First-principles data

Zn7Al intermetallic (space group I4/mmm), (100) surface plane, 7.7 Å thick | DFT (r2SCAN) | electron work function: 4.46 eV